Calculated properties

Crystal  Space group  Theory  Remark  ΔE_mix vs. P21/c In2Si2O7 and P21/c In2Ge2O7 [meV/atom]
In4SiGe3O14  P1  HSE06  doubtful: the cell and its end members may not have kept one structure  3.533